| Compound | System | Theory | Remark | Result |
|---|---|---|---|---|
| single-layer PtS2 stacked on polar single-layer CuGaP2Se6 | PtS2 on the polar layer's Cu-bearing face, √3×√3 on 1×1 cells twisted by 30°, polar layer strained to fit with its dipole pointing at the interface | rev-vdW-DF2 with spin-orbit coupling | not checked against measurements; the polarity is only the starting one, as the polar layer doesn't keep both | valence band offset (PtS2 VBM minus polar-layer VBM) -0.889 eV; PtS2 VBM with respect to the vacuum level below the polar layer -5.903 eV; conduction band offset of PtS2 relative to the polar layer 0.082 eV; PtS2 CB edge vs. vacuum below the polar layer -4.336 eV |
| single-layer GaS stacked on polar single-layer CuBiP2S6 | √3×√3 on 1×1, 30° twist, polar layer lattice-matched by strain, its polarization P directed away from GaS, contact at its Cu-free surface | r2SCAN+rVV10 | not checked against measurements | valence band offset (GaS VBM minus polar-layer VBM) -0.130 eV; GaS VBM with respect to the vacuum level below the polar layer -6.117 eV; conduction band offset of GaS relative to the polar layer 0.223 eV; GaS CB edge vs. vacuum below the polar layer -3.493 eV |
| single-layer ZrS2 stacked on polar single-layer CuInP2Se6 | √3×√3 on 1×1, 30° twist, polar layer lattice-matched by strain, its polarization P directed away from ZrS2, contact at its Cu-free surface | r2SCAN+rVV10 | not checked against measurements | valence band offset (ZrS2 VBM minus polar-layer VBM) -0.820 eV; ZrS2 VBM with respect to the vacuum level below the polar layer -6.370 eV; conduction band offset of ZrS2 relative to the polar layer -0.741 eV; ZrS2 CB edge vs. vacuum below the polar layer -4.835 eV |
| monolayer ZrS2 on a polar monolayer of CuBiP2S6 | √3×√3 on 1×1 cells, rotated by 30°, the polar layer strained to fit, the polar layer's dipole towards ZrS2, which lies on its side with the Cu | r2SCAN+rVV10 | not checked against measurements | valence band offset (ZrS2 VBM minus polar-layer VBM) -0.687 eV; ZrS2 VBM with respect to the vacuum level below the polar layer -7.124 eV; conduction band offset of ZrS2 relative to the polar layer -1.508 eV; ZrS2 CB edge vs. vacuum below the polar layer -5.597 eV |
| single sheet of InTe in the GaSe structure type on a polar single sheet of Ga2Se3 in the α-In2Se3 structure type | √3×√3 on 2×2 cells, rotated by 30°, the polar layer strained to fit, the polar layer's dipole towards GaSe-type InTe, which lies on its fourfold side | HSE06 on r2SCAN+rVV10 geometries | not checked against measurements | valence band offset (GaSe-type InTe's edge minus the polar layer's) -0.645 eV; valence band edge of GaSe-type InTe relative to the vacuum below the polar layer -7.143 eV; conduction band offset (GaSe-type InTe's edge minus the polar layer's) -0.298 eV; conduction band edge of GaSe-type InTe relative to the vacuum below the polar layer -4.968 eV |